Na2Ba2(O2)3 [#12]; HSE06; calculated lowest direct bandgap 4.36 eV; calculated band gap including spin-orbit coupling 4.36 eV
Hf9Co6Sb10 [P-4]; HSE06; calculated lowest direct bandgap 0.41 eV; calculated band gap including spin-orbit coupling 0.36 eV
Zr2O(AsO4)2 [#12]; r2SCAN; calculated lowest direct bandgap 5.11 eV
In2Ge2S5 [P-3m1]; HSE06; calculated lowest direct bandgap 1.19 eV
ordered In0.75Ga0.25N [#31]; HSE06+D3; calculated lowest direct bandgap 1.27 eV; calculated band gap including spin-orbit coupling 1.27 eV; ρ 6.98 g/cc; formation energy ΔEcp relative to the most competing phases 21 meV per atom
(NH4)4KMgZn6In2F21 [#1]; HSE06; calculated lowest direct bandgap 4.65 eV; calculated band gap including spin-orbit coupling 4.56 eV
Cu2NiAlS4 [#82]; HSE06; calculated lowest direct bandgap 0.40 eV
MgZn5O6 [C2/m]; HSE06; calculated lowest direct bandgap 3.25 eV
ordered Mg0.5Hg0.5S [#122]; HSE06; calculated lowest direct bandgap 2.26 eV
Cs3BiS3 [P213]; HSE06; calculated lowest direct bandgap 3.30 eV; calculated band gap including spin-orbit coupling 3.06 eV
TlY2CuO4 [#164]; HSEsol; calculated lowest direct bandgap 1.94 eV; calculated band gap including spin-orbit coupling 1.66 eV; ρ 6.76 g/cc; formation energy ΔEcp relative to the most competing phases 61 meV per atom
SrLuMgGa2Se6F [P312]; HSE06; calculated lowest direct bandgap 3.08 eV